When In2SeS [R3m, rhombohedral] is calculated with DFT (LDA), the incompressibility is 32 GPa.
We ran DFT-PBEsol on rutile stannic oxide and found that its incompressibility is 192 GPa. Experiment gives it a bulk modulus of 218 GPa (cassiterite, isothermal).
We ran DFT-PBEsol on calcium nickel germanide (CaNi2Ge2) [I4/mmm, tetragonal] and found that its incompressibility is 99 GPa.
When tantalum molybdenum nitride (TaMoN2) [P6_3/mmc, hexagonal] is calculated with PET-OMat-S (machine-learned potential), the incompressibility is 356 GPa.